DFT results

[DFT (PBE)] Ca2TiGeN4 (space group I-4), -2% biaxial strain in the (001) plane: atomic volume = 14.4 A^3/atom